Computed values

HfZr$_{3}$O$_{8}$ (P1, No. 1), ε$_{biax}$ = -1.5% in the (001) plane by DFT (PBE) => longest Zr bond length in the first coordination shell 2.298 Å, perpendicular strain ε$_{⊥}$ along the (001) normal 1.458 %
Hf$_{3}$ZrO$_{8}$ (Pmm2, No. 25), ε$_{biax}$ = -2.4% in the (100) plane by DFT (PBE) => longest Zr bond length in the first coordination shell 2.105 Å, perpendicular strain ε$_{⊥}$ along the (100) normal 1.938 %